Calculated properties

| Formula | Symmetry | System | Method | Result |
|---|---|---|---|---|
| Ga4PAs2Sb | Amm2, No. 38 | +2% uniaxial strain along [010] | GFN1-xTB (tight binding) | strain energy 2.359 meV atom⁻¹; uniaxial stress (+ tensile, − compressive) 1.498 GPa |
| Li2TaNbO6 | C2, No. 5 | -1.5% biaxial strain in the (001) plane | DFT-PBE | strain energy 4.802 meV atom⁻¹; average in-plane stress (tensile positive) -3.727 GPa |